DFT results

Task: estimate the r2SCAN result for a Zn atom (with a share of the trapped electrons; neighbours O at 1.89, 2.05 and 2.07 Å; nearest metal In at 2.46 Å; 3.06 Å from the defect) at an O vacancy holding one H (charge -1; as H on metal; the missing O was bonded to 3 Zn; nearest metals Zn at 1.7 Å, Zn at 1.7 Å, Zn at 2.8 Å, Zn at 3.1 Å and In at 3.1 Å) in In-Zn-O in the amorphous phase (In:Zn at. ratio 1:2) (remark: not checked against measurements; a learned potential made the glass; it may ionize in a larger cell; metals trap two of the electrons, and in HSE06 such forms are almost never as stable as charge +1; includes a lasting rearrangement of the glass; without the cell's charged background, about 0.2 eV higher per unit of positive charge; with the core hole its sign may differ).
Answer: initial-state Zn 1s binding-energy shift (relative to its element's mean in the defect-free film) 0.34 eV and initial-state Zn 1s binding-energy shift (relative to the same atom without the defect) 0.53 eV